Calculated properties

[r2SCAN+rVV10] C7H11O15S2Sc3 (space group P-1): mean Bader basin volume (Sc) = 8.5 Å³, mean Bader basin volume (H) = 3.0 Å³, mean Bader basin volume (C) = 9.2 Å³, mean Bader basin volume (O) = 16.6 Å³, mean Bader basin volume (S) = 5.1 Å³
[r2SCAN+rVV10] Fr2LiEuAt6 (space group Fm-3m): states at the Fermi level per eV per atom of its element (Eu 5d) = 0.023, states at the Fermi level per eV per atom of its element (Eu 4f) = 2.24, states at the Fermi level per eV per atom of its element (At 6p) = 0.88
[r2SCAN] TiTa2Ir9 (space group P4/mmm): reflectance (450 nm) = 61 %, reflectance (550 nm) = 60 %, reflectance (633 nm) = 56 %, reflectance (650 nm) = 54 %
[r2SCAN+U] CaCoOsO6 (space group P312): hole mass (in the ab plane) = 14 m_e, hole mass (along c) = 6.2 m_e
[r2SCAN] Hf3ZrPt4 (space group Pm): elastic constant (C46) = 1.8 GPa
[r2SCAN+U shifted to the HSE06 gap] KFeCr2O7(O2) (space group P21/m): refractive index at long wavelengths = 2.16, electronic permittivity = 4.68, refractive index at 589 nm = 2.59, birefringence at long wavelengths = 0.197, birefringence at 589 nm = 0.858, onset of direct absorption at 1 per μm = 1.96 eV
[r2SCAN+U] Mg2NiNb2O8 (space group C2/c): effective density of valence states at 300 K = 1.2e+20 per cm³, distance to the next valence band of its spin = 0.10 eV, distance to the valence top of the other spin = 0.38 eV
[r2SCAN+U] Cs3MnF6 (space group I4/mmm): site moments (Mn) = 3.31 μB